DFT-r2SCAN run on cubic LiLaTl2 (Fm-3m) finished: absorption of a small sphere in water (400 to 700 nm) = 20 μm²/μm³, absorption of a small sphere in water (700 to 1350 nm) = 5.0 μm²/μm³
DFT-r2SCAN run on Sr3CaAl8 (R3m) finished: states at the Fermi level per eV per atom of its element (Sr 4d) = 0.44, states at the Fermi level per eV per atom of its element (Ca 3d) = 0.39, states at the Fermi level per eV per atom of its element (Al 3p) = 0.36
r2SCAN+rVV10 run on orthorhombic ordered Hg0.5Zn0.5Te (Pmn2_1) finished: electron mass (along a) = 0.055 m_e, electron mass (along c) = 0.068 m_e, electron mass (along b) = 0.069 m_e
r2SCAN+rVV10 run on trigonal BaLaNi2Sb2 (P-3m1) finished: interband ε2 (3 eV) = 6.6, interband ε2 (5 eV) = 9.7
DFT-r2SCAN run on cubic Fr2RbYF6 (Fm-3m) finished: distance to the next valence band = 0.00 eV
DFT-r2SCAN run on hexagonal Zr3C2P (P6_3/mmc) finished: volume = 14.9 Å³/atom
DFT-r2SCAN run on rhombohedral Rb2BaOsO6 (R-3) finished: volume = 17.6 Å³/atom
r2SCAN+U run on rhombohedral Li2MnGeCl6 (R3) finished: electron mass (in the ab plane) = 3.5 m_e, electron mass (along c) = 2.3 m_e
r2SCAN+rVV10 run on rhombohedral BiScTe3 (R3m) finished: bulk modulus = 31 GPa
r2SCAN+rVV10 run on monoclinic La2CuSe4 (P2_1/m) finished: mean Bader basin volume (La) = 21.3 Å³, mean Bader basin volume (Cu) = 13.4 Å³, mean Bader basin volume (Se) = 29.0 Å³
DFT-r2SCAN run on rock-salt LiCl (Fm-3m) finished: formation energy = -2.07 eV/atom; vs experiment: formation enthalpy = -408.6 kJ/mol (298 K)
r2SCAN+U run on LiFeAlF6 (P42nm) finished: other spins edge below the valence band top = 1.86 eV, other spins edge above the conduction band bottom = 0.56 eV
DFT-r2SCAN run on Mg3In (P63/mmc) finished: electrons per atom (filled shells, In 5s) = 1.7, band centre from the Fermi level (filled shells, In 5s) = -5.73 eV, electrons per atom (filled shells, In 5p) = 3.6, band centre from the Fermi level (filled shells, In 5p) = -2.65 eV
DFT-r2SCAN run on κ-carbide Co3AlC finished: states at the Fermi level = 0.35 per eV per atom
r2SCAN+U shifted to the HSE06 gap run on monoclinic Tl2W3MoO12 (C2/m) finished: refractive index at 589 nm (at 58° from c) = 2.47, refractive index at 589 nm (along b) = 2.55, refractive index at 589 nm (at 22° from a) = 2.92
r2SCAN+rVV10 run on trigonal CoThI (P-3m1) finished: mean Bader basin volume (Co) = 16.6 Å³, mean Bader basin volume (Th) = 23.9 Å³, mean Bader basin volume (I) = 41.9 Å³
r2SCAN+rVV10 shifted to the HSE06 gap run on tetragonal Rb2PtBr4 (I4/mmm) finished: refractive index at 589 nm (across c) = 1.91, refractive index at 589 nm (along c) = 1.68
DFT-r2SCAN run on monoclinic Cs2Tl3Pb (C2/c) finished: states at the Fermi level per eV per atom of its element (Tl 6s) = 0.029, states at the Fermi level per eV per atom of its element (Tl 6p) = 0.45, states at the Fermi level per eV per atom of its element (Pb 6s) = 0.021, states at the Fermi level per eV per atom of its element (Pb 6p) = 0.51
DFT-HSE06 run on monoclinic Mn2TiS4 (Cm) finished: theoretical band gap = 0.51 eV
DFT-r2SCAN run on monoclinic In2GaF8 (C2/m) finished: unscreened plasma energy of free electrons = 2.64 eV, least unscreened plasma energy over polarisations = 2.05 eV, lowest plasmon = 2.18 eV, interband onset = 7.03 eV, width of clear window above plasmon = 4.86 eV, plasmonic quality −ε1/ε2 at 633 nm = 0.00
DFT-r2SCAN run on orthorhombic SrBiGaO4 (Cmcm) finished: electrons per atom (filled shells, Bi 6s) = 1.7, band centre from the valence band top (filled shells, Bi 6s) = -8.71 eV, electrons per atom (filled shells, Bi 6p) = 1.4, band centre from the valence band top (filled shells, Bi 6p) = -3.70 eV, electrons per atom (filled shells, Ga 4s) = 0.5, band centre from the valence band top (filled shells, Ga 4s) = -5.57 eV
DFT-r2SCAN run on orthorhombic MoPd6Pt (Amm2) finished: states at the Fermi level per eV per atom of its element (Mo 4d) = 2.09, states at the Fermi level per eV per atom of its element (Pd 4d) = 0.53, states at the Fermi level per eV per atom of its element (Pt 5d) = 0.55
DFT-r2SCAN run on LaNiSn (P-62m) finished: nearest neighbours (Ni–Sn) = 2.75 Å, nearest neighbours (La–Ni) = 3.05 Å
DFT-r2SCAN run on BaHgZnF6 (P312) finished: electron mass (in the ab plane) = 0.67 m_e, electron mass (along c) = 0.82 m_e